DFT results

rev-vdW-DF2//r²SCAN+rVV10 run on pristine GaAs(110), etch step *AsH2 + *AsH → *As + AsH3(g) (AsH3 forming from AsH2 and a neighbouring AsH; once the site has reacted with 3 HF), 1.35 nm² cell (remark: not checked against measurements; a better way to the gas may need less; the product's form varies between like surfaces; the reference surface relaxed to a lower form) finished: desorption energy of the gas-phase product = 0.84 eV